Formula, Space group, Theory, Result
CaPtAl5, P4/mmm, r²SCAN, plasma frequency 5.02 eV; rms Fermi velocity 8.52 ×10⁵ m/s; resistivity times mean free path 17.3 ×10⁻¹⁶ Ω m²; lowest plasma frequency 3.81 eV; highest plasma frequency 5.53 eV; resistivity times mean free path along best axis 14.6 ×10⁻¹⁶ Ω m²
Y5Au4Ga, P4/mmm, r²SCAN, shear modulus 35.2 GPa; Young's modulus 93.3 GPa; Poisson ratio 0.32; density 9.40 g/cm³; hydrostatic bulk modulus 88.5 GPa; universal anisotropy index 0.06
In2VBr6, R3, r2SCAN+U+rVV10, energy above hull 50 meV/atom; density 4.13 g/cm³
Sr10CuRu4O20, I4/m, r2SCAN+U, energy above hull 0.0 meV/atom; density 5.75 g/cm³
Ni2P3O10, P2_1/m, r2SCAN+U, mean electron mass 7.30 m_e
Nb3MoMn2, P4/mmm, r²SCAN, states at the Fermi level per eV per atom of its element (Nb 4d) 0.47; states at the Fermi level per eV per atom of its element (Mo 4d) 0.36; states at the Fermi level per eV per atom of its element (Mn 3d) 0.55
AcInTe2, R-3m, r2SCAN+rVV10, nearest neighbours (Ac–Te) 3.33 Å; nearest neighbours (In–Te) 3.46 Å
K4AgZn3F12, Im-3m, r²SCAN, net moment 0.0 μB/atom
PdSiF6, R-3, r²SCAN, net moment 0.2 μB/atom
ordered Ba1.5Ca0.5SnO3, P-3m1, r²SCAN, bulk over shear modulus 1.86; longitudinal sound speed 4.50 km/s; transverse sound speed 2.52 km/s; mean sound speed 2.80 km/s; Debye temperature 312 K; minimum lattice thermal conductivity 0.74 W/(m K)
Ag2ZrSeS2, C2/m, r²SCAN, field gradient Vzz (Zr) -5.05 ×10²¹ V/m²; field gradient's asymmetry (Zr) 0.99; quadrupole coupling size (Zr) 21.5 MHz; highest NQR line (Zr) 5.70 MHz; field gradient Vzz (Se) 8.50 ×10²¹ V/m²; field gradient's asymmetry (Se) 0.78
C5N5S3Cl, P2_1/c, r2SCAN+rVV10, "electrons per atom (filled shells, C 2p) 2.2; band centre from the valence band top (filled shells, C 2p) -5.83 eV; electrons per atom (filled shells, N 2p) 3.4; band centre from the valence band top (filled shells, N 2p) -4.17 eV; electrons per atom (filled shells, S 3p) 3.6; band centre from the valence band top (filled shells, S 3p) -3.98 eV"